Calculated properties

Compound & Space group & Case & Functional & Remark & Formation energy relative to that of W's most stable site (extreme Zr-rich limit, where a native defect costs no energy) [eV] & Formation energy relative to that of W's most stable site (extreme Si-rich limit, where a native defect costs no energy) [eV] & Formation energy relative to that of W's most stable site (chemical potentials midway between their two extremes) [eV] \\
\hline
zirconium disilicide & Cmcm & W at the Si position, Si site, Wyckoff 4c, nearest neighbor Si, d$_{NN}$ = 2.60 Å & r²SCAN & not checked against measurements & 0.72 & 4.53 & 2.18 \\